Computed values

Compound	Symmetry	Functional	Result	expt.
Cr2SrO4	Fd-3m	r2SCAN+U	crystal density 4.84 g/cm^3	-
CsNO2	P3121	r2SCAN+rVV10	crystal density 3.87 g/cm^3; cohesion energy 3.87 eV per atom	CsNO2 (cubic, Pm-3m): density = 3.5 g/cm³
ScGdSb	P4/nmm	r2SCAN+rVV10	crystal density 6.92 g/cm^3; energy relative to competing phases -42 meV/atom; cohesion energy 4.78 eV per atom; density of states at the Fermi level 0.52 per eV per atom	-
MgMnFeF6	C2/m	r2SCAN+U	crystal density 3.80 g/cm^3; energy relative to competing phases 7 meV/atom	-
PbPtGd	P-62m	r2SCAN	crystal density 13.43 g/cm^3; energy relative to competing phases -24 meV/atom; cohesion energy 5.11 eV per atom; density of states at the Fermi level 0.36 per eV per atom	-
PtPoO4	P2/c	r2SCAN+rVV10	crystal density 10.26 g/cm^3; energy relative to competing phases 90 meV/atom; cohesion energy 4.15 eV per atom	-
NpTcB4	Pbam	r2SCAN	crystal density 10.06 g/cm^3; cohesion energy 6.52 eV per atom; density of states at the Fermi level 0.31 per eV per atom	-
MnMg4S5	I4/mmm	r2SCAN	crystal density 2.96 g/cm^3; energy relative to competing phases 11 meV/atom; cohesion energy 4.04 eV per atom	-